rev-vdW-DF2 predicts that a sheet of GeSb2S4 (on the lattice of GeSb2Se4) (remark: doubtful) has an electron work function of 6.4 eV.
DFT (PBE) predicts that ordered SnSe0.75S0.25 [Pm-3m, no. 221] has a cell volume per atom of 27 Å³/atom.
DFT (PBE) predicts that CdPbSe2 [P-6m2, no. 187] (on the lattice of PbZnSe2) has a computed E_gap of 0.0 eV.
rSCAN predicts that TiW [R-3m, no. 166] (remark: doubtful: it includes the strain energy of another functional's geometry) has a total-energy difference E − E_R3 of 235.0 meV/atom.
DFT (PBEsol) gives Si4TaV [P2, no. 3] (+3% biaxial strain in the (001) plane) an electronic density of states near the Fermi level (within about 0.4 eV) of 0.407 states/eV per atom.
r2SCAN meta-GGA predicts that Ag2NiSn [Pmm2, no. 25] has an electronic density of states near the Fermi level (within about 0.2 eV) of 0.452 states/eV per atom.
DFT (PBEsol) predicts that O5SbTa [I4mm, no. 107] (at 4 GPa) has a computed E_gap of 2.1 eV.
DFT (PBE) gives LaAgZn [P-6m2] (+1% uniaxial strain along [11-20]) a unit cell dimension c of 3.663 Å, a ρ_calc of 7.211 g cm⁻³, a nearest-neighbor distance averaged over all atoms of 2.918 Å, a shortest La nearest-neighbour distance of 3.285 Å, a maximum distance from La to its first-shell neighbors of 3.663 Å and an average lateral strain of -0.421 %.